Calculated properties

r2SCAN meta-GGA gives BeScB4 (Pbam, orthorhombic) an unscreened Drude plasma energy of 4.76 eV, a minimum principal-axis bare plasma energy ħω_p,min of 3.06 eV, a position of the lowest plasmon resonance of 20.31 eV, a fraction of incident sunlight absorbed by an opaque specimen of 47 %, a T_vis of a 10 nm film of 43 % and a hyperbolic spectral bandwidth Δ(ħω) of 0.00 eV.
r2SCAN meta-GGA gives half-Heusler FeTiSb a titanium 3d occupation number per atom of 2.9, a centroid of the occupied Ti 3d PDOS (E_F = 0) of -1.70 eV, an iron 3d occupation number per atom of 6.9, a centroid of the occupied Fe 3d PDOS (E_F = 0) of -2.26 eV, an antimony 5s occupation number per atom of 1.6 and a centroid of the occupied Sb 5s PDOS (E_F = 0) of -10.35 eV.